Calculated properties

DD-r²SCAN predicts that a complex of hydrogen at an interstitial site and sulfur replacing oxygen (H_i–S_O) in α-quartz silicon(IV) oxide (overall spin moment 1 μB when the defect charge is 0, 0 μB when it is -1, metastable arrangement when it is 0) (remark: one charge is never the lowest (negative U); one vibration describes it poorly; such values missed their lab check) has a Huang–Rhys S of the final charge state 0 after a vertical transition at the geometry of charge state -1 of 55, an effective phonon frequency ħΩ for charge state 0 in the 0/-1 configuration coordinate diagram of 22 meV, a Huang–Rhys S of the final charge state -1 after a vertical transition at the geometry of charge state 0 of 51, an effective phonon frequency ħΩ for charge state -1 in the 0/-1 configuration coordinate diagram of 20 meV, an emission FWHM at 0 K for electron capture in charge state 0 of 0.53 eV and a full width at half maximum of the emission band at 0 K for hole capture at charge -1 of 0.55 eV. DD-r²SCAN predicts that a complex of sulfur replacing nitrogen and fluorine replacing nitrogen (S_N–F_N) in gallium mononitride (GaN) (overall spin moment 0 μB when the defect charge is +3, 1 μB when it is +2, metastable arrangement when it is +3) (remark: one charge is never the lowest (negative U); the pair isn't bound at some charges; one vibration describes it poorly; such values missed their lab check) has a Huang–Rhys S of the final charge state +3 after a vertical transition at the geometry of charge state +2 of 52, an effective phonon frequency ħΩ for charge state +3 in the +3/+2 configuration coordinate diagram of 27 meV, an effective phonon frequency ħΩ for charge state +2 in the +3/+2 configuration coordinate diagram of 30 meV and a full width at half maximum of the emission band at 0 K for hole capture at charge +2 of 0.48 eV.